dissociative step H2* → 2 H* on the Ru(10-15) slab precovered to 2.4 Me-amd nm⁻², 1.69 nm² cell, Me-amd: N,N'-dimethylacetamidinate
functional: r²SCAN+rVV10//rev-vdW-DF2
remark: the same calculation in rev-vdW-DF2 missed its lab check on clean surfaces' barriers; any barrier to entering the layer is left out
energy of the transition state relative to the gas-phase reactant: -0.37 eV

gas-phase ligand exchange Co(tmeda)Cl2 + Al(C2H5)3 → Co(tmeda)(C2H5)Cl + Al(C2H5)2Cl, tmeda: tetramethylethylenediamine
functional: collision-limit rate theory on PW6B95-D3(BJ)//ωB97X-D3(BJ)
remark: not checked against measurements; no saddle was found, and the real rate may be far lower; a second search found a slower path, over a saddle
log10 of an upper bound on the rate constant in cm³ molecule⁻¹ s⁻¹ (100 °C, high-pressure limit): -13.1
log10 of an upper bound on the rate constant in cm³ molecule⁻¹ s⁻¹ (200 °C, high-pressure limit): -12.2
log10 of an upper bound on the rate constant in cm³ molecule⁻¹ s⁻¹ (300 °C, high-pressure limit): -11.6
log10 of an upper bound on the rate constant in cm³ molecule⁻¹ s⁻¹ (400 °C, high-pressure limit): -11.2

the gas-phase dissociative electron attachment e⁻ + W(OMe)3 → W(OMe)2⁻ + OCH3
functional: CCSD(T)//ωB97X-D3(BJ)
remark: not checked against measurements
thermochemical threshold energy at 0 K: 3.57 eV

theta-Al2O3, nearest-neighbor N(O)–H(i) pair, lowest-energy configuration for each charge state
functional: DFT-r2SCAN
remark: the pair may not be bound; not checked against measurements
relaxation volume (charge +2, Fermi level at the valence band top): 6.7 Å³
relaxation volume (charge +2, Fermi level at the conduction band bottom): 21.1 Å³
slope of the formation energy with tensile biaxial strain in the (001) plane (charge +2, Fermi level at the valence band top): -294 meV/%
slope of the formation energy with tensile strain under uniaxial stress along [100] (charge +2, Fermi level at the valence band top): -152 meV/%

C substituting for Si near the SiO2/4H-SiC interfaces on the (0001) and (000-1) faces, model 3, z = 5.8 Å on the 4H-SiC side of interface 1 (Si-face (0001) 4H-SiC against SiO2), bonded to 4 C atoms
functional: DFT-HSE06
remark: one site in one model; shallow levels aren't counted
stable charge across the gap of 4H-SiC: 0.00 e

SiH3SiH2 on Si-terminated tetragonal WSi2(112) with 14.5 preadsorbed Si atoms/nm², A = 1.24 nm²
functional: rev-vdW-DF2
remark: an adsorbed state may be short-lived; the search may have missed a lower arrangement of the layer
shortest bond from adsorbate Si to surface Si: 2.36 Å
Si-H bond length within the adsorbate: 1.50 Å
Si-Si bond length within the adsorbate: 2.35 Å

monoclinic ZrO2, nearest-neighbor Cl(O)–Hf(Zr) pair, charge 0, spin 1/2, on the O site with 3 Zr at a mean 2.09 Å, about C1 symmetry, nucleus: Zr with 7 O at 2.03 to 2.32 Å, 4.02 Å from the atom with the most spin
functional: PBEsol on HSE06 geometries
remark: hardly checked against measurements for such a metal; much of the isotropic part may be the PAW potential's error; the isotropic part is numerically unsure by about 3 MHz; the orbital term is left out, and may be large; the isotropic part lacks core polarization
isotropic ⁹¹Zr hyperfine coupling a: 6.04 MHz

amorphous oxide of Ga and Zn in the atomic ratio 2:1, O atom (neighbours Ga at 1.89 Å (which has 5 O), Ga at 1.90 Å (4 O), Zn at 2.02 Å (4 O), Zn at 2.09 Å (4 O); 3.89 Å from the defect) at an O vacancy (charge +2; the missing O was bonded to 2 Ga and 2 Zn; nearest metals Ga at 2.1 Å, Ga at 2.3 Å, Zn at 2.4 Å, Zn at 2.7 Å and Ga at 3.6 Å)
functional: HSE06 on r²SCAN geometries
remark: such values missed their lab check; a learned potential made the glass; the sign means little, as η is near 1
quadrupole coupling C_Q of ¹⁷O: 2.36 MHz
field-gradient asymmetry η: 0.91

interstitial O near the interface of amorphous Al2O3 on amorphous InGaZn4O7, 4.3 Å into the amorphous InGaZn4O7 from interface 1, bonded to 1 Ga + 1 In + 2 Zn at charge 0, bonded to 2 Al + 1 In + 1 Zn at charge -2
functional: DFT-r2SCAN
remark: one site in one model; a metastable level in HSE06; the glass itself may hold the carrier; includes a wider rearrangement of the stack; not converged with the cell's size; its depth differs with its charge; the same calculation in HSE06 missed its lab check
transition level above valence band of amorphous InGaZn4O7 (-1/-2): 0.13 eV

germanium (100)-(2×1) surface with one OH group and one hydrogen atom per dimer and the groups lined up on one side of the row, band of the bend of OH bonded to Ge (3 modes per cell) at the reacting site before the step O-H* + MoO2Cl2 → O-MoO2Cl* + HCl, simulation cell of 1.3 nm²
functional: r²SCAN+rVV10
remark: not checked against measurements
infrared intensity (per cell, field normal to the surface): 100 km/mol

C [Fd-3m], cleavage through a sheet of interstitial H in the (111) plane, 36.48 H atoms/nm² (2 per primitive in-plane cell), charge-neutral supercell, cleavage plane between atomic layers 1.54 Å apart, H in the crystal prior to cleavage
functional: DFT-r2SCAN
remark: the guests by themselves already part the crystal
Bader charge of H (the lower of its 2 distinct values): -0.03 e
Bader charge of H (the higher of its 2 distinct values): -0.02 e
shortest H-C distance: 1.104 Å
expansion normal to the sheet: 3.12 Å

the reaction AlCl3* → AlCl2* + Cl* on Al-terminated γ-TiAl(110) precovered with 17.5 Al per nm², 1.37 nm² cell
functional: harmonic transition-state theory on RPBE//rev-vdW-DF2
remark: may be too fast, as any rise to the separated fragments isn't counted
log10 of the forward rate constant in s⁻¹ (200 °C): 10.3
log10 of the forward rate constant in s⁻¹ (300 °C): 10.7
log10 of the forward rate constant in s⁻¹ (400 °C): 11.0
log10 of the reaction probability per collision from the gas (300 °C): -0.1

HfZrO4 [Pc], Si on Hf's site next to W on Hf's site, polar orthorhombic phase, Hf and Zr in alternate (001) planes, charge 0, spin 1, about C1 symmetry, nucleus: Hf with 7 O at 2.03 to 2.30 Å, 3.74 Å from the atom with the most spin
functional: PBEsol on HSE06 geometries
net spin on the atom (in its Voronoi cell): 0.020 electrons

gaseous InF3(CO), name: carbonyltrifluoroindium
functional: binary-encounter-Bethe (BEB) theory on G0W0 levels//ωB97X-D3(BJ)
remark: not checked against measurements
total electron-impact ionization cross section at 15 eV: 0.191 Å²
total electron-impact ionization cross section at 20 eV: 1.67 Å²
total electron-impact ionization cross section at 30 eV: 4.59 Å²
total electron-impact ionization cross section at 50 eV: 8.03 Å²
total electron-impact ionization cross section at 70 eV: 9.48 Å²
total electron-impact ionization cross section at 100 eV: 10.2 Å²

Ge DB backed by three Ge atoms near the Ge(001)/HfO2 interface, 0.6 Å into the Ge from interface 1, the upper (001) face of Ge against HfO2, total charge 0, reaction: Ge-H → H in one of that atom's back bonds
functional: r²SCAN + harmonic transition-state theory
remark: one path at one site in one model; the bonds that change differ from those named; the reactants have a lower arrangement; only H's modes are counted; no tunnelling; not checked against measurements
kinetic isotope effect on the forward rate, hydrogen over deuterium (at 125 °C): 2.4
kinetic isotope effect on the forward rate, hydrogen over deuterium (at 400 °C): 1.8

Cl/Si(111) (1 ML, one Cl on each top Si), F atom (bonded to Si of the surface; F-surface Si 1.60 Å) of reacted F2 (split into 2 × F (on Si)), surface coverage 0.87 nm⁻²
functional: r²SCAN ΔSCF on r²SCAN+rVV10 geometries
remark: other products may be lower
core-level F 1s binding energy (from the vacuum level of the adsorbate-free surface, calibrated to one measured line): 690.45 eV